Within DFT (r2SCAN), substitutional Au on the Ni site (AuNi) (next to 3 Fe and 9 Ni) in FeNi4 in R-3m, No. 166 (site fraction 1/28) is found to have a near-Fermi-level density of states (DOS, window half-width ≈ 0.4 eV) of 1.000 states/eV per atom, a degree of spin polarisation around E_F of -71.99 %, a cell spin magnetic moment of 39.42 Bohr magnetons and a highest spin moment of any atom of 2.916 Bohr magnetons. Substitutional Ge on the Fe site (GeFe) in cubic perovskite strontium ferrate(IV) in Pm-3m, No. 221 (25% Ge doping) was studied in r²SCAN+rVV10, where its near-Fermi-level density of states (DOS, window half-width ≈ 0.4 eV) equals 0.109 states/eV per atom, its degree of spin polarisation around E_F equals 64.66 %, its cell spin magnetic moment equals 12 Bohr magnetons and its highest spin moment of any atom equals 3.350 Bohr magnetons. Within BEEF-vdW, Zn substituting for Cu in Cu2SnTe3 in Cm (1 in 10) is found to have a near-Fermi-level density of states (DOS, window half-width ≈ 0.4 eV) of 0.331 states/eV per atom. Au2Ni4Si7 in C2/m, No. 12 was studied in DFT (LDA), where its near-Fermi-level density of states (DOS, window half-width ≈ 0.4 eV) equals 0.202 states/eV per atom.